With DFT (r2SCAN), we obtain for Li-site Gd in trigonal NbLiO3 (remark: this charge state isn't settled) a d_min(Gd–O), q = +1 of 2.17 Å and a Gd dopant offset from the lattice site at q = +1 of 0.43 Å.